First-principles data

Q: What does HISS give for the (010) surface of Mg2Zn2Se3Te [Cm] (4.2 Å film)?
A: The ionization energy is 6.88 eV.

Q: What does TASK give for a two-dimensional (2D) nanosheet of TiS2 (titanium disulfide)?
A: The ionization energy is 5.91 eV.

Task: estimate the HSEsol result for monoclinic CaVAs2O8 (100) [C2/m] (8.0 Å film).
Answer: ionization energy 7.96 eV

Task: estimate the DFT-PBEsol result for tetragonal CsNa2TaS4 (100) [I-42m] (3.6 Å film).
Answer: ionization energy 5.61 eV

Task: estimate the DFT (r2SCAN) result for monoclinic BaGaTaO5 (110) [C2/c] (10.7 Å film).
Answer: ionization energy 5.55 eV

Task: estimate the DFT (r2SCAN) result for monoclinic Ga2AlAsTe3 (010) [Cm] (4.1 Å film).
Answer: ionization energy 5.77 eV

Task: estimate the hybrid DFT (HSE06) result for trigonal SrBeSbH (11-20) [P3m1] (12.6 Å film).
Answer: ionization energy 4.57 eV

Task: estimate the DFT (r2SCAN) result for rhombohedral Mg2Cd2S3Te (11-20) [R3m] (4.2 Å film).
Answer: ionization energy 6.22 eV

Task: estimate the HSE12s result for cubic KNa2P (110) [Fm-3m] (10.1 Å film).
Answer: ionization energy 2.76 eV

Q: What does DFT-PBEsol give for tetragonal FrNaH2 (100) [P4/nmm] (13.5 Å film)?
A: The ionization energy is 3.65 eV.

Q: What does PBEsol+D3(BJ) give for orthorhombic ordered InSe0.5S0.5 (110) [Pmn2_1] (7.6 Å film)?
A: The ionization energy is 5.63 eV.

Task: estimate the MS1 result for the (010) face of monoclinic ScVO4 (scandium vanadate) [P2/c] (5.2 Å film).
Answer: ionization energy 7.95 eV